ordered In$_{0.5}$Ga$_{0.5}$N in P3m1, ε_[0001] = -1%, uniaxial by GGA-PBEsol → mean ε$_{trans}$ 0.286 %